Simulation summary

Crystal & Case & Functional & Remark & Arrhenius activation energy of molecular desorption (400 °C) [eV] & Log10 of the rate constant of molecular desorption in s⁻¹ (250 °C) & Log10 of the rate constant of molecular desorption in s⁻¹ (400 °C) & Log10 of the rate constant of molecular desorption in s⁻¹ (550 °C) \\
\hline
amorphous SiO2 with 4.1 OH per nm² & MoO2Cl2 adsorbed on a full inhibitor layer of 1,2,4-triazole (bound by triazole + OH* → C2H2N3* + H2O; 3.4 per nm²), 1.45 nm² cell & transition-state theory on rev-vdW-DF2//r²SCAN+rVV10 & not checked against measurements; one patch of a glass that a learned potential made; the slab has a lower form; with estimated vibrations & 0.81 & 9.4 & 11.2 & 12.3 \\